First-principles data

[r2SCAN+rVV10] Tl3OBr [P63/mmc]: net magnetic moment μ = 0.00 μ_B/atom
[r²SCAN] CsB3O5 [P212121, orthorhombic]: D_calc = 3.31 g/cm^3, decomposition energy ΔE_d (compound minus competing phases) = -22 meV/atom, cohesion energy = 6.31 eV per atom [experiment: density = 3.39 g/cm³ (orthorhombic, single crystal)]
[HSE06, of the electrons alone, at long wavelengths] Y(SeO3)F [P21/m, monoclinic]: birefringence Δn = 0.206, index of refraction = 1.639
[optB86b-vdW] TmOI [P4/nmm, tetragonal]: D_calc = 7.59 g/cm^3, decomposition energy ΔE_d (compound minus competing phases) = -119 meV/atom